crystal & space group & system & theory & remark & valence band maximum below the vacuum level [eV] \\
\hline
rhombohedral Cd$_5$S$_3$Te$_2$ (11$\bar{2}$0) surface & #160 & 6.4 Å film & PBEsol & - & 5.55 \\
monoclinic uranium chromium oxide (UCrO$_4$) & #14 & (001) slab, 10.7 Å film & MS-PBEl & - & 3.48 \\
RbLiGeF6 & P312 & (11-20) surface, 7.8 Å film & PBEsol & - & 6.92 \\
trigonal radium calcium antimonide (RaCa$_2$Sb$_2$) & #164 & (10$\bar{1}$1) slab, 11.9 Å film & HISS+SOC & - & 3.78 \\
monoclinic W$_2$Mo$_3$S$_4$Se$_6$ & #8 & sheet, 2 layers & r2SCAN+D3(BJ)-ATM & doubtful & 5.32 \\
In₂SSeTe & - & freestanding sheet & HISS & doubtful & 5.65 \\
monoclinic cesium protactinium fluoride (Cs$_2$PaF$_7$) & #15 & (001) slab, 13.9 Å film & PBEsol & - & 7.80 \\
Ca3Al2O6 & I4/mmm & (101) surface, 10.8 Å film & WC & - & 4.77 \\
trigonal barium gallium tin hydride (BaGaSnH) & #156 & (11$\bar{2}$0) slab, 9.0 Å film & HISS+SOC & - & 4.06 \\
trigonal Cs$_2$SiH$_6$ (11$\bar{2}$0) surface & #164 & 8.6 Å film & PBEsol+D3 & - & 3.57 \\
tetragonal magnesium mercury zinc telluride (MgHg$_2$Zn$_2$Te$_5$) & #119 & (100) slab, 4.5 Å film & HSEsol & - & 5.61 \\
monoclinic magnesium scandium manganese sulfide (Mg$_2$Sc$_2$MnS$_6$) & #12 & (110) slab, 5.2 Å film & r2SCAN & - & 5.23 \\